DFT results

DFT (r2SCAN) gives BaZn4Sn3 in P4/mmm a color coordinate L* of 79, a CIE a* of 2, a CIELAB b* (+ yellow, − blue) of -4 and a CIELAB chroma of 5.

DFT (r2SCAN) predicts that Al4Ni2ScLa in Amm2 has a color coordinate L* of 78, a CIE a* of 0.00, a CIELAB b* (+ yellow, − blue) of 2 and a CIELAB chroma of 2.

DFT (r2SCAN) predicts that YCu3Zn2 in Cmmm has a color coordinate L* of 86, a CIE a* of 2, a CIELAB b* (+ yellow, − blue) of 24 and a CIELAB chroma of 24.

DFT (r2SCAN) predicts that Zn5Ti3 in I4/mmm has a color coordinate L* of 78, a CIE a* of 0.00, a CIELAB b* (+ yellow, − blue) of 4 and a CIELAB chroma of 4.

DFT (r2SCAN) predicts that NiHfB4 in Pbam has a color coordinate L* of 72, a CIE a* of 1, a CIELAB b* (+ yellow, − blue) of 7 and a CIELAB chroma of 7.

DFT (r2SCAN) predicts that Zn2AgLa in Cmcm has a color coordinate L* of 83, a CIE a* of -2, a CIELAB b* (+ yellow, − blue) of 8 and a CIELAB chroma of 8.

DFT (r2SCAN) predicts that AgGaAl14 in Amm2 has a color coordinate L* of 96, a CIE a* of 0.00, a CIELAB b* (+ yellow, − blue) of 0.00 and a CIELAB chroma of 0.00.

DFT (r2SCAN) predicts that Sr3Ir4Zn2 in C2/m has a color coordinate L* of 73, a CIE a* of -2, a CIELAB b* (+ yellow, − blue) of 3 and a CIELAB chroma of 3.